First-principles data

At the DFT-r2SCAN level, the (11-20) surface of AgCuF<sub>6</sub> [R-3] (film 7.9 angstroms in thickness) shows a net moment of 0.00 μB per atom.
At the rVV10 level, U<sub>2</sub>SO<sub>3</sub>Cl<sub>4</sub> [R3m] shows an energy of formation of -2.20 eV per atom.
At the DFT (LDA) level, Ga substituting for Hg (site 2 of 2) in Hg2GeSe4 [I-4] (1 in 10) (remark: doubtful: it includes the strain energy of another functional's geometry) shows a substitution energy of -0.14 eV.
According to r2SCAN+SOC, the (110) surface of TiPt2Al [P4/mmm] (4.0 Å film) has a density of states within about 0.2 eV of the Fermi level of 0.722 states/eV per atom.
According to DFT-HSE06, Ca<sub>3</sub>Mg<sub>4</sub>La [P4/mmm] has a density of states within about 0.4 eV of the Fermi level of 0.785 states/eV per atom.
At the DFT-r2SCAN level, Ti<sub>8</sub>Al<sub>2</sub>CN<sub>5</sub> [P-3m1] shows a lattice constant a of 2.992 Å and a lattice constant c of 23.42 Å.
According to DFT-r2SCAN, the (100) surface of Mn<sub>3</sub>Ga<sub>2</sub>Al [Cmmm] (film 7.6 angstroms in thickness) has a calculated band gap of 0.00 eV.
At the MACE-MPA-0 (machine-learned potential) level, Ni<sub>5</sub>Co<sub>6</sub> [C2/m] shows an elastic Debye temperature of 535.7 K.
According to HISS, the (100) surface of AgZnVO<sub>4</sub> [I-4] (film 7.6 angstroms in thickness) has a calculated smallest direct gap of 4.691 eV.
At the N12 level, Pd<sub>3</sub>Ni<sub>3</sub>Ge<sub>2</sub>Si [P-62m] shows a density of states within about 0.2 eV of the Fermi level of 0.282 states/eV per atom.
According to HISS, an isolated sheet of UNI [P4/nmm] (layer count 1) has an ionization potential of 5.72 eV.
According to DFT-r2SCAN, a neutral Nb monovacancy (V<sub>Nb</sub>) (site 1 of 3) in a sheet of Nb<sub>3</sub>WSe<sub>8</sub> (36 atoms/cell) has a density of states within about 0.4 eV of the Fermi level of 0.504 states/eV per atom.